First-principles data

## gadolinium pyrosilicate [P41212]
DFT (r2SCAN) results
electron DOS effective mass: 28 m₀
300 K effective density of conduction-band states NC: 3.7e+21 per cm³
energy offset of the next same-spin conduction band: 0.00 eV
effective mass of holes: 3.8 m₀
hole density-of-states effective mass: 7.7 m₀
valence-band effective DOS at room temperature: 5.4e+20 per cm³

## ZnRhF5 [C2/c]
DFT (r2SCAN) results
electron DOS effective mass: 1.6 m₀
300 K effective density of conduction-band states NC: 5e+19 per cm³
CB1–CB2 separation: 0.56 eV
effective mass of holes: 4.9 m₀
hole density-of-states effective mass: 7.9 m₀
valence-band effective DOS at room temperature: 5.6e+20 per cm³

## NaGeWO5 [C2/c]
r2SCAN+U results
electron DOS effective mass: 3.1 m₀
300 K effective density of conduction-band states NC: 1.4e+20 per cm³
energy offset of the next same-spin conduction band: 0.00 eV
effective mass of holes: 3.2 m₀
hole density-of-states effective mass: 6.5 m₀
valence-band effective DOS at room temperature: 4.2e+20 per cm³

## Ruddlesden-Popper Sr3Mn2O7
r2SCAN+U results
electron DOS effective mass: 1.6 m₀
300 K effective density of conduction-band states NC: 5.1e+19 per cm³
energy offset of the next same-spin conduction band: 0.00 eV
effective mass of holes: 2.7 m₀
hole density-of-states effective mass: 4.7 m₀
valence-band effective DOS at room temperature: 2.5e+20 per cm³

## gold triiodide [P-1]
r2SCAN+rVV10 results
electron DOS effective mass: 2.2 m₀
300 K effective density of conduction-band states NC: 8.1e+19 per cm³
CB1–CB2 separation: 0.54 eV
effective mass of holes: 0.45 m₀
hole density-of-states effective mass: 2.2 m₀
valence-band effective DOS at room temperature: 8.4e+19 per cm³

## La3CuSe6 (lanthanum copper selenide) [P21/m]
r2SCAN+rVV10 results
electron DOS effective mass: 1.7 m₀
300 K effective density of conduction-band states NC: 5.4e+19 per cm³
CB1–CB2 separation: 0.00 eV
effective mass of holes: 1.0 m₀
hole density-of-states effective mass: 1.9 m₀
valence-band effective DOS at room temperature: 6.4e+19 per cm³

## CuPdTeO6 [C2/c]
DFT (r2SCAN) results
electron DOS effective mass: 3.1 m₀
300 K effective density of conduction-band states NC: 1.3e+20 per cm³
energy offset of the next same-spin conduction band: 1.00 eV
effective mass of holes: 3.5 m₀
hole density-of-states effective mass: 7.2 m₀
valence-band effective DOS at room temperature: 4.9e+20 per cm³

## C20H22CuO4 [P-1]
r2SCAN+rVV10 results
electron DOS effective mass: 12 m₀
300 K effective density of conduction-band states NC: 1.1e+21 per cm³
energy offset of the next same-spin conduction band: 0.38 eV
energy of the opposite-spin conduction band minimum above the CBM: 0.38 eV
effective mass of holes: 12 m₀
hole density-of-states effective mass: 7.0 m₀

## La(OH)2F [P21/m]
DFT (r2SCAN) results
electron DOS effective mass: 0.72 m₀
300 K effective density of conduction-band states NC: 1.5e+19 per cm³
CB1–CB2 separation: 0.71 eV
effective mass of holes: 2.8 m₀
hole density-of-states effective mass: 3.1 m₀
valence-band effective DOS at room temperature: 1.3e+20 per cm³

## C14H12F2N4S2 [P-1]
r2SCAN+rVV10 results
electron DOS effective mass: 5.0 m₀
300 K effective density of conduction-band states NC: 2.8e+20 per cm³
CB1–CB2 separation: 0.00 eV
effective mass of holes: 21 m₀
hole density-of-states effective mass: 9.5 m₀
valence-band effective DOS at room temperature: 7.4e+20 per cm³

## CaAg4F6 (calcium silver fluoride) [P1]
DFT (r2SCAN) results
electron DOS effective mass: 0.57 m₀
300 K effective density of conduction-band states NC: 1.1e+19 per cm³
CB1–CB2 separation: 2.94 eV
effective mass of holes: 8.6 m₀
hole density-of-states effective mass: 12 m₀
valence-band effective DOS at room temperature: 1e+21 per cm³

## BaAg2SnS4 (barium silver tin sulfide) [I222]
DFT (r2SCAN) results
electron DOS effective mass: 0.33 m₀
300 K effective density of conduction-band states NC: 4.9e+18 per cm³
CB1–CB2 separation: 1.55 eV
effective mass of holes: 0.49 m₀
hole density-of-states effective mass: 0.50 m₀
valence-band effective DOS at room temperature: 9e+18 per cm³

## Cs3Ca2I7 (cesium calcium iodide) [I4/mmm]
r2SCAN+rVV10 results
electron DOS effective mass: 1.1 m₀
300 K effective density of conduction-band states NC: 2.7e+19 per cm³
CB1–CB2 separation: 0.06 eV
effective mass of holes: 3.4 m₀
hole density-of-states effective mass: 5.1 m₀
valence-band effective DOS at room temperature: 2.9e+20 per cm³

## C12H11N3O4 [P21]
r2SCAN+rVV10 results
electron DOS effective mass: 4.9 m₀
300 K effective density of conduction-band states NC: 2.7e+20 per cm³
CB1–CB2 separation: 0.04 eV
effective mass of holes: 24 m₀
hole density-of-states effective mass: 13 m₀
valence-band effective DOS at room temperature: 1.2e+21 per cm³

## Cd6PdO8 (cadmium palladium oxide) [Fm-3m]
DFT (r2SCAN) results
electron DOS effective mass: 0.23 m₀
300 K effective density of conduction-band states NC: 2.7e+18 per cm³
CB1–CB2 separation: 1.80 eV
effective mass of holes: 1.1 m₀
hole density-of-states effective mass: 2.3 m₀
valence-band effective DOS at room temperature: 9e+19 per cm³

## Zn4MnTe5 (zinc manganese telluride) [Cm]
r2SCAN+rVV10 results
electron DOS effective mass: 2.0 m₀
300 K effective density of conduction-band states NC: 7.3e+19 per cm³
energy offset of the next same-spin conduction band: 0.06 eV
effective mass of holes: 0.66 m₀
hole density-of-states effective mass: 1.2 m₀
valence-band effective DOS at room temperature: 3.4e+19 per cm³